Calculated properties

| formula | space group | system | theory | intraband plasma energy ħω_p [eV] |
|---|---|---|---|---|
| TaVC | #156 | - | r²SCAN, from the optical spectrum | 2.93 |
| V2SnC MAX phase | - | - | r²SCAN, from the optical spectrum | 4.74 |
| SnAsTe3 | #160 | - | r²SCAN, from the optical spectrum | 4.26 |
| Ag2BiCuSe4 | #82 | wavelength: 633, thickness: 10 | PBEsol, from the optical spectrum | 2.48 |
| Ta2Cr2C3 | #166 | - | r²SCAN, from the optical spectrum | 1.87 |
| Heusler TmAg2In | - | - | r²SCAN, from the optical spectrum | 5.09 |
| SrIn2Sn2 | #164 | - | r²SCAN+rVV10, from the optical spectrum | 2.53 |
| BaMg5Au2 | #71 | - | r²SCAN, from the optical spectrum | 4.88 |
| Rh2IrTe6 | #12 | - | r²SCAN, from the optical spectrum | 2.06 |
| Zr8Sn4CN3 | #164 | - | r²SCAN, from the optical spectrum | 4.88 |
| HfVSi | P4/nmm | - | r²SCAN, from the optical spectrum | 3.86 |
| HfSBr | #160 | wavelength: 633, thickness: 10 | r²SCAN, from the optical spectrum | 2.70 |
| Sc3Sb2Se | #71 | wavelength: 555, thickness: 200 | PBEsol, from the optical spectrum | 3.73 |
| HfWSi | Pnma | - | r²SCAN, from the optical spectrum | 3.37 |
| BiIn4Te3 | #139 | wavelength: 633, thickness: 10 | r²SCAN+rVV10, from the optical spectrum | 6.05 |
| C11b HfPd2 | - | - | r²SCAN, from the optical spectrum | 4.82 |
| CuSn2Sb3 | #156 | - | r²SCAN+rVV10, from the optical spectrum | 4.54 |
| Y5Co2Au | #140 | - | r²SCAN, from the optical spectrum | 1.40 |
| V4W3Al | #47 | wavelength: 633, thickness: 10 | PBEsol, from the optical spectrum | 3.89 |
| BaLaCu10 | #47 | wavelength: 555, thickness: 200 | PBEsol, from the optical spectrum | 4.15 |
| Tm2Ta3Si4 | #14 | - | r²SCAN, from the optical spectrum | 2.66 |
| BaPd2In3 | #191 | - | r²SCAN, from the optical spectrum | 5.75 |
| RePd3 | C2/m | - | r²SCAN+rVV10, from the optical spectrum | 3.87 |
| Sc3Sn7 | Cmmm | - | r²SCAN, from the optical spectrum | 4.15 |